Calculated properties

indium niobate (F-43m)
functional: WC
E_f: -2.04 eV/atom